First-principles data

bare InP(110), etch step SOCl2(g) → 2 Cl (each on 1 In) + SO (on 1 In and 1 P) (SOCl2 breaking its S-Cl bond), 1.47 nm² cell by r2SCAN+rVV10 -> Cl-S separation at the saddle point (bond broken in the reaction) 2.26 Å, lower bound on ν‡, the imaginary frequency at the saddle point 85 cm-1